First-principles data

## amorphous InGaZnO4 quenched at 3 K/ps, In atom (bonded to 6 O; 3.32 Å from the defect) at an O vacancy holding one H (charge +1; as H on metal; the missing O was bonded to 3 In and 1 Zn; nearest metals Zn at 2.0 Å, In at 2.0 Å, In at 2.7 Å, In at 3.1 Å and Ga at 3.3 Å)
HSE06 on r2SCAN geometries results
remark: such values missed their lab check, which had only other elements; a learned potential made the glass
¹¹⁵In quadrupole coupling C_Q (eQV_zz/h): -212 MHz